Task: estimate the PBEsol on HSE06 geometries result for a Cu(Ti) center in rutile TiO2 in P42/mnm, tetragonal (charge -2, spin 1/2, about C2h symmetry, nucleus: Cu with 6 O at 1.97 to 2.10 Å, part of the defect and with the most spin) (remark: not checked against measurements).
Answer: copper-63 quadrupolar coupling constant -80.1 MHz

Task: estimate the DFT-HSE06 result for a Cu(i) center in sapphire (Al2O3) (charge +3, spin 1, about S6 symmetry, nucleus: Cu with 6 O at 1.92 Å, part of the defect and with the most spin) (remark: not checked against measurements).
Answer: copper-63 quadrupolar coupling constant -0.14 MHz